We ran r2SCAN meta-GGA on InB3P3As (space group No. 8) and found that its average of the 4 shortest interatomic distances from the In site is 2.394 Å.